r2SCAN meta-GGA predicts that silicon contacted by amorphous Co0.50Si0.50 (sample 2) with Se in place of Si at site 1 of plane 2 (4 neighboring Si atoms) has a volume added by the dopant of 3.93 Å³, an energy left once the dopant is taken out of 8e-05 eV and a volume change left once the dopant is taken out, in size of 0.074 Å³. PET-MAD (a learned potential) predicts that the iridium diffusion step along a linkage running from substitutional C at the Si(0) position through Si(II) to O at the interface between Si(001) and SiO2 (model A, entry no. 10, r(Si–Si) = 2.37 Å, θ(Si–O–Si) = 138°) has a formation energy relative to the atom in crystalline Si of 0.821 eV and a migration barrier of 3.54 eV. r2SCAN (VASP, four layers) gives oxygen on Co_ML/Ir(111) a O adsorption energy at 1/4 ML of -3.28 eV, a O adsorption energy from 1/4 to 1/2 ML of -2.70 eV and a O adsorption energy from 1/2 to 1 ML of -2.01 eV. PET-MAD (a learned potential) gives the O–Si⁴⁺–O migration pathway of gallium around site 30 at the interface between Si(001) and SiO2 (model A, Si–O–Si angles of 161° and 154°) an energy change in the hop of -0.00818 eV and a migration barrier of 0.119 eV. a tunnelling model on r2SCAN (our DFT code, on VASP's structure) predicts that the P_Si point defect in layer 2 of Si0.5Ge0.5/a-Ni0.50(Si,Ge)0.50 interface sample 4 (site 4, coordination environment: 1 Ni, 2 Ge, 2 Si) has a log10 of the contact resistivity in Ω cm² of -9.08. PET-MAD (a learned potential, unrelaxed) predicts that germanium contacted by amorphous Ti0.50Ge0.50 (sample 1) with As in place of Ge at site 2 of plane 2 (4 neighboring Ge atoms) has a segregation energy from the bulk of -0.214 eV. HSE06 (CP2K, on a learned potential's structure) gives silicon moving by the Si(0)-Si(3+)-O route at the boundary of SiO2 with (001)-oriented silicon (entry 1 of model A, Si-Si length 2.39 Å, Si-O-Si angle 118 deg) at a strain of +4.2% an energy change in the hop of 1.95 eV and a migration barrier of 2.42 eV. HSE06+SOC predicts that Se for Si in the film (site 12, with 5 Ti and 3 Si as neighbours) at a contact of amorphous Ti0.50Si0.50 on Si, sample 24 has a segregation energy from the bulk of -1.33 eV and a shift of the electron barrier of 0.0182 eV. BEEF-vdW (VASP) predicts that an oxygen adlayer on V(110) has a O adsorption energy at 1/4 ML of -5.02 eV, a O adsorption energy from 1/4 to 1/2 ML of -4.35 eV, a O adsorption energy from 1/2 to 1 ML of -3.33 eV, a change in work function at 1/4 ML of -0.02 eV and a upright O vibration at 1/4 ML of 500 cm⁻¹. r2SCAN (our DFT code, relaxing) predicts that a Σ19(331) iridium grain boundary containing an interstitial silicon impurity at site 1 has a segregation energy per defect of -1.29 eV, an excess volume of 0.824 Å and a specific resistance of 0.7455 fΩ m². PET-MAD (a learned potential) gives S hopping along S(for O)-Si⁴⁺-S(for O) in amorphous SiO2, model A (around 30: Si-O-Si 127° and 132°) an energy change in the hop of 1.31 eV and a migration barrier of 1.87 eV. PET-MAD (a learned potential) gives a Σ5(210) boundary in copper with C occupying interstice 1 and O occupying interstice 2 a segregation energy per defect of -0.885 eV, a boundary energy of -1.01 J/m² and an excess volume of 1.78 Å. HSE06+SOC predicts that Ga for Si in plane 4 (site 4, with 4 Si as neighbours) at a contact of amorphous Ti0.33Si0.67 on Si, sample 1 has a segregation energy from the bulk of -0.498 eV and a shift of the electron barrier of 0.752 eV. PET-MAD (a learned potential) gives a Σ5(310) boundary in Mo with co-segregated B (interstitial position 1) and S (open substitutional position) a segregation energy per defect of -1.77 eV, a boundary energy of -1.96 J/m² and an excess volume of 1.27 Å. the mean of r2SCAN and BEEF-vdW gives oxygen on a monolayer of Fe on Cu on Fe(110) at +7% strain a O adsorption energy at 1/4 ML of -3.81 eV, a O adsorption energy from 1/4 to 1/2 ML of -2.66 eV, a O adsorption energy from 1/2 to 1 ML of -1.56 eV, a upright O vibration at 1/4 ML of 422 cm⁻¹ and an energy of swapping the top two layers under oxygen of 0.34 eV/atom. PET-MAD (a learned potential) gives the Ir Σ13(134) GB with substitutional S at the large-volume site and substitutional Si at the small-volume site a segregation energy per defect of -0.867 eV, a boundary energy of 0.953 J/m² and an excess volume of 1.14 Å.